[r2SCAN meta-GGA] ScNb2MoC3H [R3m], (0001) face: surface energy = 1.17 J m-2
[r²SCAN+DMFT at 600 K with no U on the anions, paramagnetic, at long wavelengths] Cu2NiO4Ti [P2/m], double counting: following, bands: r2scan, kelvin: 600, wavelength: 633: long-wavelength refractive index from DMFT = 2.63
[r2SCAN meta-GGA] η-AuSn4 [Ccce], (130) face: vacuum work function = 4.14 eV
[r²SCAN+rVV10] Rb4Ag3O2 [P321]: V/N = 27.1 Å³/atom
[r2SCAN meta-GGA] Ga2NaZn9 [I41/amd]: V/N = 16.0 Å³/atom
[HSE06 hybrid DFT] Ca4Cu3H4NiO20V4 [P-1]: calculated bandgap energy = 3.31 eV
[HSE06 hybrid DFT] 1T-SnSe2 [P-3m1]: calculated bandgap energy = 1.30 eV; vs experiment: band gap = 1.0 eV
[r²SCAN+rVV10] I6PtTl2 [P21/c]: minimum directional electron effective mass = 0.58 mₑ, largest principal value of the conduction-band effective mass tensor = 0.66 mₑ, electron density-of-states effective mass = 0.91 mₑ, interband spacing to the next-higher band at the electron band edge = 0.98 eV, minimum energy separation to the next conduction band for states near the CBM = 0.00 eV, splitting between the spin-up and spin-down conduction band minima = 0.00 eV
[DFT (PBEsol)] Mg3B5C [P-6m2]: modulus of rigidity (G) = 125 GPa, modulus of elasticity = 298 GPa
[HSE06 hybrid DFT] BiCa6ClF10S2 [I4mm]: calculated bandgap energy = 1.28 eV
[r²SCAN+rVV10] La2BiTe3 [P-4m2]: resistivity scaling figure of merit ρ0 × λ = 29.6 10⁻¹⁶ Ω m², (ρλ)_min (best transport axis) = 19.9 10⁻¹⁶ Ω m², majority-minus-minority spin polarisation of the current = 0.00 %
[r²SCAN+rVV10] HgO6SbTe [P312]: magnetic moment = 0.00 μB/atom
[r²SCAN, for the best-conducting or the mean polarisation] Bi3Se4 [R-3m] (remark: above a zero of ε1 at 1.19 eV that is too damped to count): lowest plasmon energy (best-conducting or mean polarization) = 16.71 eV
[Boltzmann equation in PET-MAD, on a structure that the potential relaxed and DFT didn't] MgZnS2 [R3m], temperature: 300, grain: 20: average lattice thermal conductivity at 300 K for a grain size of 20 nm (BTE, machine-learning potential) = 4.79 W/m-K
[r²SCAN+rVV10, an upper bound] CuIn5K4Se10 [I-4]: potential well depth ΔE of the polar state = 0.0 meV per atom, energy barrier for polarization reversal = 0.0 meV per atom
[r²SCAN, without spin-orbit coupling, over all directions] Mg4HfN4 [Cmcm]: electron band mass = 0.31 mₑ
[r²SCAN+U] CaO6Ra2W [Fm-3m], (210) face: surface energy = 1.14 J m-2
[a thermal average over PBEsol's bands (fitted to HSE06's)] spinel magnesium gallium oxide, carriers: electrons: n-type conductivity effective mass from HSE06 bands = 0.317 mₑ
[r2SCAN meta-GGA] weberite-type Ag2O7Te2: V/N = 12.8 Å³/atom
[r2SCAN meta-GGA] LiCaTiTaO6 [P21]: magnetic moment = 0.00 μB/atom
[HSE06 hybrid DFT] Li3N3U [Pm-3m]: strongest IR peak position in HSE06 = 550 1/cm, IR intensity of the strongest mode (HSE06) = 8399 km/mol per formula unit, total IR intensity per unit volume (HSE06) = 191.11 km/mol per Å³, fraction of the total IR intensity in the strongest line (HSE06) = 54 %, maximum phonon frequency ω_max at Γ (HSE06, no NAC) = 550 1/cm
[HSE06 hybrid DFT] S2SeZn3 [Cmc21]: calculated smallest valence-to-conduction band separation at the same k-point = 3.09 eV, calculated SOC-corrected band gap = 3.03 eV
[HSE06+D3] GeTe2Se2S6O18F6 [P-1]: V/N = 16.6 Å³/atom
[r²SCAN+U, at 0 K, by one route] γ-Bi2MoO6: spontaneous polarization = 82.1 μC cm⁻²